Computed values

diamond (carbon), Os_C center, charge +1, spin 1/2, about D2d symmetry, nucleus: C with 4 C at 1.52 to 1.56 Å, 2.58 Å from the atom with the most spin, mean of 4 alike by DD-PBE0 on HSE06 geometries -> isotropic ¹³C hyperfine coupling a 36.7 MHz, axial ¹³C hyperfine coupling b (A∥ = a + 2b) 4.24 MHz, net spin on the atom (in its Voronoi cell) 0.032 electrons